Simulation summary

formula & case & functional & remark & result \\
\hline
N on O's site near the interface of amorphous SiO2 on amorphous InGaZnO4 & 5.5 Å into the amorphous SiO2 from interface 1, at a site bonded to 2 Si & TASK & one site in one model; not converged with the cell's size; the same calculation in HSE06 missed its lab check & transition level above valence band of amorphous InGaZnO4 (+2/0) 0.30 eV \\
oxygen vacancy with incorporated selenium near the interface between amorphous Al$_2$O$_3$ and the amorphous InGaZnO$_4$ beneath it & a-InGaZnO$_4$ side of interface 1, d = 0.2 Å & TASK & one site in one model; a metastable level in HSE06; includes a wider rearrangement of the stack; the same calculation in HSE06 missed its lab check & transition level above valence band of amorphous InGaZnO4 (+1/0) 1.17 eV \\
Si_Hf near the a-HfO$_2$/a-InGaZnO$_4$ interface & a-HfO$_2$ side of interface 1, d = 2.6 Å & HSE06 & one site in one model; a metastable level; this method missed its lab check & transition level above valence band of amorphous InGaZnO4 (+1/0) 1.31 eV \\